Computed values

low quartz SiO2(10-10) with 7.6 vicinal silanols per square nanometre, etch step (*O)3Si(OH) + HF(g) + NH3(g) → (*O)2SiF(OH) + *OH + NH3(g) (HF breaking the Si-O back bond, with NH3 as the proton's relay), 1.31 nm² cell by HSE06-D3(BJ)//r2SCAN+rVV10 with a ωB97M-V cluster correction (remark: r2SCAN+rVV10 missed its lab check on barriers; a better way to the gas may need less; a higher saddle may lie on the way; a proton is already shared or passed in the adsorbed state) => overall activation barrier including desorption (largest uphill energy difference from any state to a later one) 2.09 eV
hydroxylated monoclinic HfO2(001), with 7.6 bridging OH per nm², reaction O-H* + MgCp2 → O-Mg(C5H5)* + CpH (first ligand exchange), 1.06 nm² cell by ωB97M-V//r2SCAN+rVV10 (remark: r2SCAN+rVV10 missed its lab check on barriers; a higher saddle may lie on the way; the path ends above the lowest product, and the step's own rise may be far lower) => overall barrier height, largest energy difference between any state and a later, higher one, counting desorption 0.57 eV
wurtzite ZnO(0001) with a bridging hydroxyl coverage of 5.6 OH/nm², reaction O-GaCl2* + H2O → O-GaCl(OH)* + HCl (co-reactant's ligand exchange; following O-H* + GaCl3 → O-GaCl2* + HCl; the grafted Ga is bonded to one O and one OH of the surface), 1.08 nm² cell by RPBE//r2SCAN+rVV10 (remark: r2SCAN+rVV10 missed its lab check on barriers; the barrier may be largely the molecule's release from another site; the path ends above the lowest product, and the step's own rise may be far lower; the polar slab has an unscreened field; the products lie above the transition state; the reference surface relaxed to a lower form; the saddle covers only part of the step) => overall barrier height, largest energy difference between any state and a later, higher one, counting desorption 3.00 eV
N out-diffusion at the Mo(100) surface, the most weakly bound atom of an adsorbed layer of 5.0 N atoms/nm² (4 per cell), with the others left on the surface, from its most stable site up to 2.15 Å deep to that on the surface by r2SCAN+rVV10 on rescaled rev-vdW-DF2 geometries (remark: not checked against measurements) => overall classical barrier height (ZPE excluded) 0.13 eV
(110) ZnF2 with one additional ZnF2 unit, ligand transfer F* + AlCl(CH3)2 → CH3* + AlFCl(CH3), which hands CH3 to the added Zn atom (originally bonded to 5 F), 1.65 nm² cell by HSE06-D3(BJ)//r2SCAN+rVV10 (remark: r2SCAN+rVV10 missed its lab check on barriers; a higher saddle may lie on the way; a more strongly bound state lies off this path; a surface atom is also pulled from its site) => maximum energy climb along the path through desorption, from any state to a later one 1.97 eV
in-diffusion of H at Si/Ti-terminated C54-TiSi2(131), axes a < b < c, 1.4 H atoms/nm², from its most stable site up to 2.15 Å deep to that 2.15 to 4.3 Å deep by BEEF-vdW on rescaled rev-vdW-DF2 geometries (remark: not checked against measurements) => overall classical barrier height (ZPE excluded) 0.39 eV
HfF4 (100), ligand transfer F* + HBr → Br* + HF, which hands Br to a top Hf atom (originally bonded to 6 F), 1.52 nm² cell by RPBE//r2SCAN+rVV10 (remark: r2SCAN+rVV10 missed its lab check on barriers; a lower path may exist; a more strongly bound state lies off this path) => maximum energy climb along the path through desorption, from any state to a later one 0.53 eV
near-surface diffusion of N deeper into Si/Ti-terminated TiSi(210), axes b < c < a, 1.0 N atoms/nm², from its most stable site on the surface to that up to 2.15 Å deep by rev-vdW-DF2 (remark: not checked against measurements; a lower route may have been missed) => overall classical barrier height (ZPE excluded) 1.12 eV, ΔZPE‡ -0.03 eV, rate prefactor ν at 300 °C 9e+12 s⁻¹
S out-diffusion at the stepped Ru(10-15) surface, 1.0 S atoms/nm², from its most stable site up to 2.15 Å deep to that on the surface by BEEF-vdW on rescaled rev-vdW-DF2 geometries (remark: not checked against measurements; a host atom moved far off its site; metastable, as a structure with a displaced host atom lies lower; the saddle leads to a state with a displaced host atom) => overall classical barrier height (ZPE excluded) 0.63 eV
InF3 (01-12), ligand transfer F* + SnCl4 → Cl* + SnFCl3, which hands Cl to a top In atom (originally bonded to 6 F), 1.17 nm² cell by HSE06-D3(BJ)//r2SCAN+rVV10 (remark: r2SCAN+rVV10 missed its lab check on barriers; a higher saddle may lie on the way; a lower path may exist; a more strongly bound state lies off this path; the barrier may be largely the molecule's release from another site; the saddle may be that of another motion) => maximum energy climb along the path through desorption, from any state to a later one 1.32 eV
hydroxylated α-Al2O3(0001), with 15.3 bridging OH per nm², reaction O-H* + CoCp(CO)2 → O-Co(CO)2* + CpH (first ligand exchange), 1.37 nm² cell by HSE06-D3(BJ)//r2SCAN+rVV10 (remark: r2SCAN+rVV10 missed its lab check on barriers; includes a rearrangement after desorption) => overall barrier height, largest energy difference between any state and a later, higher one, counting desorption 2.90 eV
near-surface diffusion of N deeper into Co/Si-terminated CoSi(100), the most weakly bound atom of an adsorbed layer of 5.1 N atoms/nm² (4 per cell), with the others left on the surface, from its most stable site up to 2.15 Å deep to that 2.15 to 4.3 Å deep by RPBE on rescaled rev-vdW-DF2 geometries (remark: not checked against measurements; magnetic, but relaxed without spin; the saddle leads to a state with another adatom moved) => overall classical barrier height (ZPE excluded) 2.52 eV